DFT results

Crystal; Case; Method; Remark; Result
O_i near the a-Al2O3/a-InGaZnO4 interface; 1.5 Å into amorphous InGaZnO4 from interface 2, bonded to 1 Al + 1 O at charge 0 and to 1 Al + 2 In at charge -2; TASK; "one site in one model; a metastable level in HSE06; the glass itself may hold the carrier; not converged with the cell's size; the same calculation in HSE06 missed its lab check"; transition level above valence band of amorphous InGaZnO4 (0/-1) 0.64 eV
an O vacancy with added N near the interface of amorphous SiO2 on amorphous InGaZnO4 (model 2); 1.2 Å into the amorphous InGaZnO4 from interface 1; HISS; "one site in one model; the defect moves or rebonds away from this site; includes a wider rearrangement of the stack; an unsure charge correction; its depth differs with its charge; the same calculation in HSE06 missed its lab check"; transition level above valence band of amorphous InGaZnO4 (+5/+4) 1.75 eV